Compound, Symmetry, Case, Functional, Remark, Result, lab value
BiAl(BO3)2, R-3, -, HSEsol, -, theoretical direct band gap 5.76 eV; theoretical band gap with SOC 4.48 eV; theoretical density 5.89 g cm⁻³; energy relative to competing phases 30 meV/atom, -
(011̄8)-oriented rhombohedral scandium titanium nitride ScTi₂N₂ surface, R3̄m, -, DFT (r2SCAN), -, surface energy γ 1.91 J/m², -
orthorhombic TiNbSbO₆, Pna2₁, -, DFT (r2SCAN), -, enthalpy of formation -2.58 eV/atom, -
CaPb15O16, Cm, -, HSE06+D3, -, theoretical band gap with SOC 2.88 eV; theoretical density 9.69 g cm⁻³; energy relative to competing phases 40 meV/atom, -
orthorhombic molybdenum chromium silicide MoCr₁₁Si₂₄, F222, -, r²SCANh, -, theoretical energy band gap 1.13 eV, -
tetragonal Mn-Co compound MnCo₈, I4/mmm, dilute V impurity, DFT (r2SCAN), -, dissolution energy of vanadium -0.22 eV; ΔH_sol(V) at saturation 0.18 eV; volume change per V solute atom -0.5 Å3, -
monoclinic Bi₁₅AuGe₁₆Te₄₈, C2, -, r²SCAN+rVV10, -, theoretical density 6.51 g cm⁻³; energy relative to competing phases 11 meV/atom; atomization energy per atom 3.01 eV/atom, -
TiBe, Pm-3m, -, DFT (r2SCAN), -, magnetic moment 0.00 Bohr magnetons per atom, -
4H-BaMnO₃, P6₃/mmc, -, DFT (r2SCAN), -, B0 135 GPa, -
SrRh2Ga2, Fddd, (100) surface, DFT (r2SCAN), -, WF 3.74 eV, -
Er2(SeO3)3, P-1, -, DFT (r2SCAN), -, enthalpy of formation -2.05 eV/atom, -
S4N2, P42nm, -, r²SCAN+rVV10, -, modulus of rigidity (G) 9 GPa; modulus of elasticity 23 GPa, -
(110)-oriented Heusler Co₂FeGe surface, Fm3̄m, -, DFT (r2SCAN), -, "molecular H₂O adsorption energy (DFT, r2SCAN) -0.49 eV", -
G-La2Si2O7, P21/c, interstitial Zn, DFT (r2SCAN), -, binding energy Eb of one inserted Zn atom -2.15 eV; insertion voltage V_ins (one Zn atom added) -1.07 V; ΔV_rel(Zn_i) 12.6 Å3; change in total magnetic moment of the cell on adding one Zn atom 0.00 Bohr magnetons, -
2H-AgAlO₂, -, -, DFT (r2SCAN), -, minimum swap energy ΔE_swap over pairs of unlike atoms 7.78 eV, -
cubic palladium silver sulfide Pd₆Ag₂S, Fm3̄m, -, DFT (r2SCAN), -, average volume per atom 16.0 Å3/atom, -
ZrAuGa2, P4/mmm, -, DFT-PBEsol, -, enthalpy of formation -0.59 eV/atom, -
orthorhombic sodium calcium manganese oxide NaCaMnO₄, Pnma, -, r²SCAN+U, -, theoretical direct band gap 2.25 eV, -
(311)-oriented cubic molybdenum nitride MoN₂ surface, Fd3̄m, -, DFT (r2SCAN), -, surface energy γ 0.78 J/m², -
Cs2GeCl6, Fm-3m, -, r²SCANh, -, enthalpy of formation -1.67 eV/atom, "formation enthalpy = -1451 kJ/mol, or -1.671 eV/atom (single crystal, 298 K)"
rhombohedral ordered Ba₀.₅Sr₀.₅O, R3̄m, Gaᵢ center, DFT (r2SCAN), "may include the filling of a band, with the framework broken", binding energy Eb of one inserted Ga atom -4.61 eV, -
orthorhombic Ta-Co compound Ta₃Co₅, Cmcm, -, DFT (r2SCAN), -, modulus of rigidity (G) 80 GPa; modulus of elasticity 212 GPa, -
orthorhombic samarium nickel silicide SmNiSi₂, Cmcm, -, DFT (r2SCAN), -, B0 127 GPa, -
Ca2Bi2O5, P-1, (01-1) surface, DFT (r2SCAN), -, surface energy γ 0.40 J/m², -